Formula & Space group & Case & Method & Formation energy [eV] \\
\hline
tetragonal Au2MgCa & P4/mmm & neutral vacancy on the magnesium sublattice, 32-atom cell, from the pure elements & DFT-PBEsol & 1.7 \\